DFT results

[r²SCAN+rVV10] Y4Ni3Bi8 [P-42m, no. 111], (100) face, spin-paired calculation: E_surf = 0.97 J m-2
[r²SCAN+rVV10] Li2AuSb [F-43m], (331) surface: E_surf = 0.62 J m-2
[r²SCAN] TaAg8Ge7Si8P24 [Cm, no. 8]: cell volume per atom = 20.2 A^3/atom
[r²SCAN] Heusler Ni2TiGa [Fm-3m]: elastic shear modulus = 56 GPa, modulus of elasticity = 153 GPa